1. TaMo2VS8 in P-6m2, no. 187, neutral sulfur vacancy defect (site 1 of 4), 36 atoms per supercell: PBEsol+DMFT largest screened d-shell local moment in the paramagnetic phase 0.566 μ_B, max. d-shell μ_inst 1.840 μ_B
2. L21 Co2MnGe: PBEsol+DMFT largest screened d-shell local moment in the paramagnetic phase 3.402 μ_B, max. d-shell μ_inst 3.582 μ_B
3. PbNi5As in P4/mmm, no. 123: PBEsol+DMFT largest screened d-shell local moment in the paramagnetic phase 0.068 μ_B, max. d-shell μ_inst 0.980 μ_B, quasiparticle mass enhancement 1/Z 1.425
4. Heusler SnCo2Mn, chromium dopant on a manganese site, site fraction 1/8: PBEsol+DMFT largest screened d-shell local moment in the paramagnetic phase 3.524 μ_B, max. d-shell μ_inst 3.680 μ_B
5. CoFe4 in Fmmm, no. 69: PBEsol+DMFT largest screened d-shell local moment in the paramagnetic phase 1.812 μ_B, max. d-shell μ_inst 2.362 μ_B
6. MnGe4Se5 in I4, (110) surface, 12.3 Å film: PBEsol+DMFT largest screened d-shell local moment in the paramagnetic phase 4.766 μ_B, max. d-shell μ_inst 4.791 μ_B
7. BaMoFeP2 in I-4m2: PBEsol+DMFT largest screened d-shell local moment in the paramagnetic phase 1.450 μ_B, max. d-shell μ_inst 2.132 μ_B, quasiparticle mass enhancement 1/Z 2.499
8. SrCuF4 in I4/mcm, Cr substituting for Cu, 1 in 4: PBEsol+DMFT largest screened d-shell local moment in the paramagnetic phase 3.933 μ_B, max. d-shell μ_inst 3.967 μ_B
9. MnFe2Ni2 in P4/mmm, Cr substituting for Fe (next to 4 Fe, 4 Mn and 4 Ni), 25% Cr: PBEsol+DMFT largest screened d-shell local moment in the paramagnetic phase 3.247 μ_B, max. d-shell μ_inst 3.468 μ_B
10. VCsI3 in P6_3/mmc, no. 194, (10-10) surface, t_film = 6.9 Å: PBEsol+DMFT (remark: not the ground state) largest screened d-shell local moment in the paramagnetic phase 3.004 μ_B, max. d-shell μ_inst 3.088 μ_B
11. Mn2AlZn in P4/mmm: PBEsol+DMFT largest screened d-shell local moment in the paramagnetic phase 2.863 μ_B, max. d-shell μ_inst 3.172 μ_B
12. ilmenite-type zinc metatitanate in R-3, no. 148: PBEsol+DMFT largest screened d-shell local moment in the paramagnetic phase 0.019 μ_B, max. d-shell μ_inst 1.171 μ_B